LDA gives Sc2CS (R3m) (remark: doubtful) a computed Eg (direct) of 0.667 eV.
HSE06@PBE predicts that LiY3S3TeSe (P-6) has a computed Eg (direct) of 2.436 eV.